calcium and molybdenum co-doped HfO2, monoclinic P21/c polymorph, 3.12% and 3.12% of cation sites respectively, fully relaxed, single Hf30CaMoO64 SQS by r2SCAN+rVV10 -> monoclinic angle 99.2 degrees, volume per cation site 34.26 Å³